Calculated properties

Calculations on interstitial chlorine in amorphous indium gallium zinc oxide (In:Ga:Zn = 3:1:1) (at a site where it rests at charge -1 as a chloride ion, with Cl bonded to In at 2.62 Å, In at 2.80 Å, Fermi level at the conduction band minimum, against ½Cl2) with r2SCAN (remark: a learned potential made the glass; not checked against measurements; one site in one model) yield a ΔE_f (charge -1) of -0.49 eV.

With rev-vdW-DF2, we obtain for an adlayer of CH3C on Si-terminated HfSi(210) (axes b < c < a) (1.07 nm² cell) an electron work function at a surface coverage of 11.2 nm⁻² of 3.49 eV and an adsorbate Bader charge, averaged over the adlayer, at 11.2 adsorbates/nm² of -1.45 e.

Calculations on V_Al in Al1 N1 (net spin 2 μB at charge -1 and 1 μB at charge -2) with r2SCAN yield a generalized coordinate change ΔQ, charge states -1/-2 of 1.05 amu^½ Å and a maximum atomic displacement between charge states -1 and -2 of 0.10 Å.

Calculations on the reaction Ni(iPr-amd)2* → Ni(CH3CH(CH3)NC(CH2)NCH(CH3)CH3)(iPr-amd)* + H* on Ni/Si-terminated NiSi(111) precovered with 2.6 H per nm² (1.54 nm² cell, iPr-amd: N,N'-diisopropylacetamidinate) with harmonic transition-state theory on optB88-vdW//rev-vdW-DF2 (remark: the same calculation in rev-vdW-DF2 missed its lab check on clean surfaces' barriers; the surface itself rearranges; the layer rearranges into a higher form than its reference, and a lower one may exist; may be too fast, as any rise to the separated fragments isn't counted) yield a log10 of the forward rate constant in s⁻¹ at 200 °C of 2.6, a log10 of the forward rate constant in s⁻¹ at 300 °C of 4.4 and a log10 of the forward rate constant in s⁻¹ at 400 °C of 5.6.

With harmonic transition-state theory on RPBE//rev-vdW-DF2, we obtain for the reaction Co(iPr-amd)* + H* → Co* + HiPr-amd* on Al/Co-terminated CoAl(110) (HiPr-amd: N,N'-diisopropylacetamidine, iPr-amd: N,N'-diisopropylacetamidinate) (remark: may include the slab's own magnetism; the program warned about an electronic state; the saddle is only one stage's, and another may be higher; DFT didn't follow the whole path) a log₁₀(k_−1/s⁻¹), reverse step, per site with θ = 1 for each reacting adsorbate, T = 300 °C of 12.2.

Calculations on the band of the torsion of OH bonded to Si (one mode per cell) at the reacting site after the step O-H* + Hf(NEtMe)4 → O-Hf(NEtMe)3* + HNEtMe on Si(100)-(2×1) with 0.5 ML OH and 0.5 ML H (one of each on every dimer, OH all on one side of the row) (1.2 nm² cell) with r2SCAN+rVV10 (remark: the product may have lower forms) yield a harmonic wavenumber of 813 cm^-1 and an ω_harm (D in place of H) of 595 cm^-1.

With HISS, we obtain for N_O in amorphous In-Ga-Zn-O (In:Ga:Zn = 1:4:1) (at an O site originally bonded to Ga at 1.88 Å, Ga at 1.89 Å, Ga at 2.00 Å) (remark: a learned potential made the glass; not checked against measurements, and a related check on crystals missed; a single hole may be bound too weakly; one site in one model; may include the glass's own relaxation) a (0/-) acceptor level below the conduction band of 1.98 eV and a (0/-) acceptor level above the valence band of 2.01 eV.

With r2SCAN+rVV10//rev-vdW-DF2, we obtain for the reaction CH3NH* → CH3N* + H* on Ru(10-11) (remark: the same calculation in rev-vdW-DF2 missed its lab check) an activation barrier relative to the adsorbed reactant of 0.74 eV.

With HSE06 on r2SCAN geometries, we obtain for an In atom (bonded to 6 O at 2.09 to 2.40 Å) in amorphous In-Ga-Zn oxide (In:Ga:Zn = 2:1:2) (defect-free, quenched sample 3) (remark: such values missed their lab check, which had only other elements; a learned potential made the glass; the sign means little, as η is near 1) a ¹¹⁵In quadrupolar coupling constant C_Q of 169 MHz.

With transition-state theory on r2SCAN+rVV10, we obtain for H2O adsorbed on a full inhibitor layer of methoxytrimethylsilane (bound by SiMe3(OMe) → SiC4H11O* + ½ H2; 2.7 per nm²) on bare W(110) (1.48 nm² cell, gas at 10 Pa) (remark: this method missed its lab check on layers' densities and losses; some of the layer's molecules broke further as it was packed) a log10 of the equilibrium fractional coverage of the molecular (non-dissociated) precursor state at 250 °C, ignoring its reactions of -7.4.

With r2SCAN+rVV10//rev-vdW-DF2, we obtain for the reaction Ti(N(CH3)2)2Cl2* + SiCl3* → Ti(N(CH3)2)2Cl* + SiCl4* on Si-terminated C54-TiSi2(111) (remark: this method puts whole depositions too far uphill) a ΔE_rxn (species adsorbed separately) of 1.15 eV.

With B2GP-PLYP-D3(BJ)//ωB97X-D3(BJ), we obtain for the loss of H⁻ from SiH2(NiPr2) on gas-phase electron attachment to leave neutral SiH(NiPr2) (remark: not checked against measurements) a thermochemical threshold E_th(0 K) of 1.60 eV.

With ωB97M-V//ωB97X-D3(BJ), we obtain for Au–I bond cleavage on electron attachment to gas-phase AuI giving I⁻ and neutral Au (remark: not checked against measurements) a thermochemical threshold E_th(0 K) of -0.68 eV.

With ωB97X-D3(BJ), we obtain for the gas-phase silylation SiHCl3 + SiH4 → SiH3SiHCl2 + HCl a singlet TS entropy relative to isolated reactants (T = 298 K, p = 1 bar) of -128.7 J/(mol K) and a vibrational zero-point component of Δ‡H on the singlet PES referenced to the separated reactants of -1.0 kJ mol⁻¹.

With one-shot HSE06 on r2SCAN+rVV10 orbitals and geometries, we obtain for an m-ZrO2 (011) slab in vacuum (P21/c, 8 cation layers) (with 1 H2O taken up on each face per 38 Å² cell) (remark: not checked against measurements; sensitive to the arrangement of H; the k-mesh can miss a band edge) a VBM depth below the mean vacuum level of the two faces of 6.92 eV, an E_vac − E_CBM averaged over both faces of 1.46 eV and a computed band gap (counting any surface states) of 5.46 eV.

With harmonic transition-state theory on RPBE//rev-vdW-DF2, we obtain for Al(C2H5)I_ads → Al(C2H5)_ads + I_ads on aluminum-terminated Al3Ti(110) a log10 of the forward rate constant in s⁻¹ at 200 °C of 11.9, a log10 of the forward rate constant in s⁻¹ at 300 °C of 12.0, a log10 of the forward rate constant in s⁻¹ at 400 °C of 12.0 and a log₁₀(k_−1/s⁻¹), reverse step, per site with θ = 1 for each reacting adsorbate, T = 300 °C of 11.9.

Calculations on the band of the Si-N stretch of NH2 bonded to Si (mixed with the motion of the slab's own bonds; 2 modes per cell) at the reacting site before the step N-H* + SiMe3(NMe2) → N-SiMe2(NMe2)* + CH4 on (0001) face of beta-Si3N4 carrying 6.0 NH2 sites and 6.0 NH sites per nm² (1.5 nm² cell) with r2SCAN+rVV10 yield a mean internuclear distance r of the bonds taking part in the stretch of 1.728 Å, a bond-parallel Cartesian force constant k_∥ between the two bonded atoms of 20.2 eV/Å² and a band composition (share of the assigned motion) of 69 %.

With RPBE on rescaled r2SCAN geometries, we obtain for an unsupported 1.84-nm-thick nanosheet with (111) faces, made of Co1 Si2 [No. 225] (18 atomic layers, both faces Si-terminated and cut 0.77 Å above the next Co layer, with 8.2 O atoms/nm² adsorbed in an ordered layer on the top face, 300 K, current along [10-1]) (remark: not checked against measurements) a ballistic conductance divided by width (G_b/W) of 16.6 G₀/nm, a ballistic conductance per unit cross-sectional area of 0.691 ×10¹⁵ S/m², a (G_bal/A)/(G_bal/A)_bulk of 0.882, a relative conductivity σ/σ_bulk (constant-τ approximation, same τ for both) of 0.620 and a G_bal/G_bal,clean along the same crystal direction of 0.868.

With ωB97M-V//ωB97X-D3(BJ), we obtain for the gas-phase dissociation Ir(C5Me5)(CO)2 → Ir(CO)2 + C5Me5 (remark: not checked against measurements) a BDE at 0 K of 4.07 eV.

Calculations on the reaction Rh(acac)(cod)* → Rh(cyclo[CH2CH2CHCHCH2CHCHCH])(acac)* + H* on Rh(111) precovered with 0.6 acac per nm² (1.57 nm² cell, acac: acetylacetonate, cod: 1,5-cyclooctadiene) with harmonic transition-state theory on r2SCAN+rVV10//rev-vdW-DF2 (remark: the same calculation in rev-vdW-DF2 missed its lab check on clean surfaces' barriers; the slab's lower magnetic state isn't used; may be too fast, as any rise to the separated fragments isn't counted) yield a log10 of the forward rate constant in s⁻¹ at 200 °C of 6.6, a log10 of the forward rate constant in s⁻¹ at 300 °C of 7.8, a log10 of the forward rate constant in s⁻¹ at 400 °C of 8.6 and a log10 of the unblocked reaction probability per gas-surface encounter at 300 °C (no blocking by the layer) of 0.0.

Calculations on the surface reaction AlI(ads) + H(ads) → Al(ads) + HI(ads) on Mo(321) with rev-vdW-DF2 (remark: this method missed its lab check; no saddle, and the path may rise further; the top lies below the separated reactants or products) yield an energy barrier of the proposed pathway from the isolated adsorbed reactants of 1.84 eV.

Calculations on heavily zinc-doped InAs (F-43m, 1.1×10²¹ dopant atoms/cm³ on 6.25% of the indium sites) (periodic array of neutral dopants, at the undoped r2SCAN+rVV10 lattice, no spin-orbit coupling) with HSE06 on r2SCAN geometries (remark: not checked against measurements) yield a band velocity at the Fermi surface normalized to the undoped band's (corrected for the dopant array's band folding) of 1, a spectral weight of the unfolded band at the Fermi surface of 96 %, a contribution of zinc orbitals to the band on the Fermi surface (FS) of 2.5 % and a fraction of the band on the replaced host atom prior to doping, at the Fermi surface of 1.7 %.

With rev-vdW-DF2, we obtain for a single Cu-for-Ti substitution 1.3 Å under the Al-terminated (110) face of γ-phase TiAl (indices of the four-atom cell) a Cu z-coordinate relative to the top atoms of the clean slab (positive towards vacuum) of -1.11 Å, a Cu offset from the lattice site of 0.21 Å, a shortest Cu–Al distance of 2.63 Å, a shortest Cu–Ti distance of 2.80 Å, a Bader charge on Cu of -0.97 e and a maximum displacement of the host atoms of 0.12 Å.

With PBE0-D3(BJ)//ωB97X-D3(BJ), we obtain for the post-reaction complex of the ligand exchange MoO2Cl2 + Si2H6 → MoH(O)2Cl + SiH3SiH2Cl in the gas phase (singlet) (remark: not checked against measurements) an enthalpy at 298 K with respect to the infinitely separated reactants of 26.9 kJ mol⁻¹.

With r2SCAN, we obtain for an O atom (bonded to 2 In and 1 Zn; 2.82 Å from the defect) at an O vacancy holding two H (charge +2; as one H on metal and a hydroxyl; the missing O was bonded to 1 In, 1 Ga and 1 Zn; nearest metals Ga at 1.6 Å, Zn at 2.0 Å, Zn at 3.0 Å, In at 3.0 Å and In at 3.6 Å) in a-InGaZnO4 (low density, 5.24 g/cc) (remark: not checked against measurements; a learned potential made the glass; without the cell's charged background, about 0.2 eV higher per unit of positive charge; with the core hole its sign may differ) an O 1s BE shift (initial state only) vs. mean O BE of the defect-free film of 0.52 eV and an initial-state chemical shift of the O 1s XPS binding energy from the same atom's defect-free value of 0.50 eV.

Calculations on gaseous SiCpCl2 (name: dichloro(cyclopentadienyl)silicon) with ωB97M-V//ωB97X-D3(BJ) (remark: not checked against measurements) yield a vertical ionisation energy (VIE) of 8.28 eV, an adiabatic ionisation energy of 6.36 eV, a vertical electron affinity of 1.64 eV, an EA_adiab of 2.75 eV and an anion vertical electron detachment energy (VEDE) of 3.49 eV.

Calculations on the gas-phase reaction BiMe2Ph → BiMe2 + Ph with r2SCAN-D4//PBE0-D3(BJ) (remark: not checked against measurements) yield a bond dissociation enthalpy at 298 K of 231.7 kJ mol⁻¹.

Calculations on gaseous ZrClI (name: chloroiodozirconium) with B2GP-PLYP-D3(BJ)//ωB97X-D3(BJ) (remark: the singlet is spin-contaminated, so the true gap is probably about twice this) yield a ΔE(triplet → singlet) excluding zero-point energy of 0.16 eV.

With LC-ωPBE, we obtain for a •N≡Si2Ga center near the Si3N4 interface with polar GaN surfaces (1.1 Å into the amorphous Si3N4 from interface 1, the Ga face, (0001), of GaN against Si3N4, total charge 0, reaction: N• + H2 → N-H + H) (remark: one path at one site in one model; the released atom ends up bonded, not free; an end point may not be fully relaxed; more than one step, with one saddle converged; not checked against measurements) an apparent activation energy relative to the separated neutral dangling bond and gas-phase H2 of 2.05 eV.

With r2SCAN-D4/SMD//B3LYP-D4, we obtain for the aqueous cleavage of the Si-O bond of SiF2-O in the ring SiF2O(SiH2O)4 (a cluster model of SiO2) by HF2⁻ (3 further explicit waters, etchant at 1 mol/L, associative path) (remark: this method missed its lab check) a relative Gibbs energy of the pre-reactive complex (25 °C, separated reactants as zero) of 16.7 kJ mol⁻¹, an activation free energy from the separated reactants to the first transition state (Si–F bond formation) at 25 °C of 23.3 kJ mol⁻¹, a G_rel of the 1st intermediate (adduct, T = 25 °C, referenced to separated reactants) of -6.5 kJ mol⁻¹, a relative Gibbs energy of TS2 (Si-F formation and H transfer, 25 °C, separated reactants = 0) of 13.6 kJ mol⁻¹, a ΔG(IM2) relative to isolated reactants (adduct, T = 25 °C) of -14.9 kJ mol⁻¹ and a free energy of adduct intermediate IM3 with respect to the isolated reactants at 25 °C of -19.6 kJ mol⁻¹.

Calculations on CaPtSn [Pnma] (r2SCAN structure, axes b < a < c) with HSE06 + Boltzmann transport with a constant mean free path (remark: the same calculation in r2SCAN missed its lab check; the mean Hall coefficient's sign depends on the scattering that is assumed) yield an ordinary R_H (B ∥ a, B → 0, 295 K) of 2.61 ×10⁻¹⁰ m³/C, a 295 K ordinary Hall coeff. (low field, B along b, − for electrons, + for holes) of -4.05 ×10⁻¹⁰ m³/C, a low-field ordinary Hall coefficient R_H at 295 K for B ∥ c of -4.61 ×10⁻¹⁰ m³/C and an ordinary Hall effect (OHE) coefficient averaged over orientations at 295 K (weak field, negative for electrons) of -2.01 ×10⁻¹⁰ m³/C.

With HSE06+D3(BJ), we obtain for a single O vacancy near where noncrystalline Al2O3 meets the (001) face of SnO (2.7 Å into the SnO from interface 1, total charge +1, reaction: H in the O vacancy → the vacancy + H on a nearby anion) (remark: one path at one site in one model; not checked against measurements) a forward activation energy of 1.60 eV, a reverse barrier of 0.59 eV and a reaction energy ΔE_r (E_FS − E_IS) of 1.01 eV.